{"formula": "the first intermediate in the aqueous cleavage of the Si-F bond of Si(OH)3-F by water (helped by F⁻)", "case": "3 further explicit waters, etchant at 1 mol/L, associative path; at this point: adduct", "xc": "ωB97M-V/SMD//B3LYP-D4", "Si-F Wiberg bond order (bond to the leaving group)": 0.50, "q_IAO(central Si) [e]": 1.92, "IAO charge on the leaving F [e]": -0.65}
{"formula": "first transition state in the aqueous cleavage of the Si-F bond of Si(SiH3)3-F (a cluster model of silicon after a halogen's etch) by HO2⁻ (keeping its O-O bond)", "case": "3 further explicit waters, etchant at 1 mol/L, associative path; at this point: Si-O forms", "xc": "ωB97M-V/SMD//B3LYP-D4", "Si-F Wiberg bond order (bond to the leaving group)": 0.56, "q_IAO(central Si) [e]": 0.53, "IAO charge on the leaving F [e]": -0.61}
{"formula": "second transition state in the aqueous cleavage of the Si-F bond of Si(SiH3)3-F (a cluster model of silicon after a halogen's etch) by water", "case": "6 further explicit waters, in pure water, associative path; at this point: Si-F breaks and H transfer", "xc": "ωB97M-V/SMD//B3LYP-D4", "Si-F Wiberg bond order (bond to the leaving group)": 0.30, "q_IAO(central Si) [e]": 0.67, "IAO charge on the leaving F [e]": -0.63}
{"formula": "first transition state in the aqueous cleavage of the Si-F bond of Si(OH)3-F by water (helped by NH3)", "case": "3 further explicit waters, etchant at 1 mol/L, associative path; at this point: Si-O forms", "xc": "ωB97M-V/SMD//B3LYP-D4", "Si-F Wiberg bond order (bond to the leaving group)": 0.54, "q_IAO(central Si) [e]": 1.94, "IAO charge on the leaving F [e]": -0.63, "WBI(Si–O, forming)": 0.25}
{"formula": "second intermediate in the aqueous cleavage of the Si-F bond of Si(OH)F2-F by water", "case": "3 further explicit waters, in pure water, associative path; at this point: adduct", "xc": "ωB97M-V/SMD//B3LYP-D4", "Si-F Wiberg bond order (bond to the leaving group)": 0.49, "q_IAO(central Si) [e]": 2.01, "IAO charge on the leaving F [e]": -0.63}
{"formula": "second transition state in the aqueous cleavage of the Si-F bond of Si(OSiH3)2(OH)-F (a cluster model of fluorinated SiO2) by water (helped by HF)", "case": "3 further explicit waters, etchant at 1 mol/L, associative path; at this point: H transfer", "xc": "ωB97M-V/SMD//B3LYP-D4", "Si-F Wiberg bond order (bond to the leaving group)": 0.48, "q_IAO(central Si) [e]": 1.92, "IAO charge on the leaving F [e]": -0.62}
{"formula": "intermediate in the aqueous cleavage of the Si-F bond of Si(OH)3-F by OH⁻", "case": "3 further explicit waters, etchant at 1 mol/L, associative path; at this point: adduct", "xc": "ωB97M-V/SMD//B3LYP-D4", "Si-F Wiberg bond order (bond to the leaving group)": 0.46, "q_IAO(central Si) [e]": 1.91, "IAO charge on the leaving F [e]": -0.67}
{"formula": "first transition state in the aqueous cleavage of the Si-F bond of Si(OSiH3)2(OH)-F (a cluster model of fluorinated SiO2) by OH⁻", "case": "3 further explicit waters, etchant at 1 mol/L, associative path; at this point: Si-O forms and 2 H transfers", "xc": "ωB97M-V/SMD//B3LYP-D4", "Si-F Wiberg bond order (bond to the leaving group)": 0.54, "q_IAO(central Si) [e]": 1.93, "IAO charge on the leaving F [e]": -0.62, "WBI(Si–O, forming)": 0.22}
{"formula": "the first intermediate in the aqueous cleavage of the Si-F bond of Si(OH)3-F by water (helped by H3PO4)", "case": "3 further explicit waters, etchant at 1 mol/L, associative path; at this point: adduct", "xc": "ωB97M-V/SMD//B3LYP-D4", "Si-F Wiberg bond order (bond to the leaving group)": 0.53, "q_IAO(central Si) [e]": 1.94, "IAO charge on the leaving F [e]": -0.64}
{"formula": "first transition state in the aqueous cleavage of the Si-F bond of Si(OH)3-F by water (helped by H3PO4)", "case": "3 further explicit waters, etchant at 1 mol/L, associative path; at this point: Si-O forms", "xc": "ωB97M-V/SMD//B3LYP-D4", "Si-F Wiberg bond order (bond to the leaving group)": 0.57, "q_IAO(central Si) [e]": 1.96, "IAO charge on the leaving F [e]": -0.62, "WBI(Si–O, forming)": 0.21}
{"formula": "second transition state in the aqueous cleavage of the Si-F bond of Si(OSiH3)2(OH)-F (a cluster model of fluorinated SiO2) by water", "case": "3 further explicit waters, in pure water, associative path; at this point: 3 H transfers", "xc": "ωB97M-V/SMD//B3LYP-D4", "Si-F Wiberg bond order (bond to the leaving group)": 0.45, "q_IAO(central Si) [e]": 1.90, "IAO charge on the leaving F [e]": -0.64}
{"formula": "second intermediate in the aqueous cleavage of the Si-F bond of Si(OSiH3)3-F (a cluster model of fluorinated SiO2) by water (helped by H3PO4)", "case": "3 further explicit waters, etchant at 1 mol/L, associative path; at this point: adduct", "xc": "ωB97M-V/SMD//B3LYP-D4", "remark": "a structure keeps a stray imaginary mode", "Si-F Wiberg bond order (bond to the leaving group)": 0.47, "q_IAO(central Si) [e]": 1.89, "IAO charge on the leaving F [e]": -0.61}
{"formula": "aqueous SiH(SiH3)2-F", "case": "before any attack on the bond shown by the dash", "xc": "ωB97M-V/SMD//B3LYP-D4", "Si-F Wiberg bond order (bond to the leaving group)": 0.59, "q_IAO(central Si) [e]": 0.74, "IAO charge on the leaving F [e]": -0.60, "ε_HOMO [eV]": -9.706, "lowest virtual orbital energy ε_L (possibly a diffuse state) [eV]": 0.716}
{"formula": "intermediate in the aqueous cleavage of the Si-F bond of Si(OSiH3)(OH)2-F (a cluster model of fluorinated SiO2) by OH⁻", "case": "3 further explicit waters, etchant at 1 mol/L, associative path; at this point: adduct", "xc": "ωB97M-V/SMD//B3LYP-D4", "Si-F Wiberg bond order (bond to the leaving group)": 0.49, "q_IAO(central Si) [e]": 1.90, "IAO charge on the leaving F [e]": -0.66}
{"formula": "intermediate in the aqueous cleavage of the Si-F bond of Si(OSiH3)2(OH)-F (a cluster model of fluorinated SiO2) by acid hydrolysis with H3O⁺", "case": "3 further explicit waters, etchant at 1 mol/L, associative path; at this point: adduct", "xc": "ωB97M-V/SMD//B3LYP-D4", "Si-F Wiberg bond order (bond to the leaving group)": 0.52, "q_IAO(central Si) [e]": 1.93, "IAO charge on the leaving F [e]": -0.62}
{"formula": "second transition state in the aqueous cleavage of the Si-F bond of Si(OH)F2-F by OH⁻", "case": "3 further explicit waters, etchant at 1 mol/L, associative path; at this point: Si-F breaks", "xc": "ωB97M-V/SMD//B3LYP-D4", "Si-F Wiberg bond order (bond to the leaving group)": 0.13, "q_IAO(central Si) [e]": 2.03, "IAO charge on the leaving F [e]": -0.69}
{"formula": "intermediate in the aqueous cleavage of the Si-F bond of Si(SiH3)3-F (a cluster model of silicon after a halogen's etch) by OH⁻", "case": "2 further explicit waters, etchant at 1 mol/L, associative path; at this point: adduct", "xc": "ωB97M-V/SMD//B3LYP-D4", "Si-F Wiberg bond order (bond to the leaving group)": 0.22, "q_IAO(central Si) [e]": 0.56, "IAO charge on the leaving F [e]": -0.69, "Wiberg bond index of the newly formed Si–O bond": 0.57}
{"formula": "fourth transition state in the aqueous cleavage of the Si-F bond of Si(OSiH3)3-F (a cluster model of fluorinated SiO2) by water", "case": "3 further explicit waters, in pure water, associative path; at this point: Si-F breaks and 2 H transfers", "xc": "ωB97M-V/SMD//B3LYP-D4", "Si-F Wiberg bond order (bond to the leaving group)": 0.35, "q_IAO(central Si) [e]": 1.89, "IAO charge on the leaving F [e]": -0.60}
{"formula": "intermediate in the aqueous cleavage of the Si-F bond of SiH(SiH3)2-F (a cluster model of silicon after a halogen's etch) by OH⁻", "case": "3 further explicit waters, etchant at 1 mol/L, associative path; at this point: adduct", "xc": "ωB97M-V/SMD//B3LYP-D4", "Si-F Wiberg bond order (bond to the leaving group)": 0.32, "q_IAO(central Si) [e]": 0.75, "IAO charge on the leaving F [e]": -0.67, "Wiberg bond index of the newly formed Si–O bond": 0.52}
{"formula": "first transition state in the aqueous cleavage of the Si-F bond of Si(OH)3-F by acid hydrolysis with H3O⁺", "case": "3 further explicit waters, etchant at 1 mol/L, associative path; at this point: Si-O forms", "xc": "ωB97M-V/SMD//B3LYP-D4", "Si-F Wiberg bond order (bond to the leaving group)": 0.58, "q_IAO(central Si) [e]": 1.97, "IAO charge on the leaving F [e]": -0.61, "WBI(Si–O, forming)": 0.21}
{"formula": "first intermediate in the aqueous cleavage of the Si-F bond of SiH3-F by water", "case": "3 further explicit waters, in pure water, associative path; at this point: adduct", "xc": "ωB97M-V/SMD//B3LYP-D4", "Si-F Wiberg bond order (bond to the leaving group)": 0.53, "q_IAO(central Si) [e]": 1.07, "IAO charge on the leaving F [e]": -0.64, "Wiberg bond index of the newly formed Si–O bond": 0.19}
{"formula": "third transition state in the aqueous cleavage of the Si-F bond of SiF3-F by H3PO4", "case": "3 further explicit waters, etchant at 1 mol/L, associative path; at this point: Si-F breaks and H transfer", "xc": "ωB97M-V/SMD//B3LYP-D4", "Si-F Wiberg bond order (bond to the leaving group)": 0.13, "q_IAO(central Si) [e]": 2.02, "IAO charge on the leaving F [e]": -0.53}
{"formula": "intermediate in the aqueous cleavage of the Si-F bond of Si(SiH3)3-F (a cluster model of silicon after a halogen's etch) by H3PO4", "case": "3 further explicit waters, etchant at 1 mol/L, associative path; at this point: adduct", "xc": "ωB97M-V/SMD//B3LYP-D4", "Si-F Wiberg bond order (bond to the leaving group)": 0.49, "q_IAO(central Si) [e]": 0.51, "IAO charge on the leaving F [e]": -0.61, "Wiberg bond index of the newly formed Si–O bond": 0.15}
{"formula": "first intermediate in the aqueous cleavage of the Si-F bond of Si(OSiH3)2(OH)-F (a cluster model of fluorinated SiO2) by water (helped by HF)", "case": "3 further explicit waters, etchant at 1 mol/L, associative path; at this point: adduct", "xc": "ωB97M-V/SMD//B3LYP-D4", "Si-F Wiberg bond order (bond to the leaving group)": 0.50, "q_IAO(central Si) [e]": 1.92, "IAO charge on the leaving F [e]": -0.63}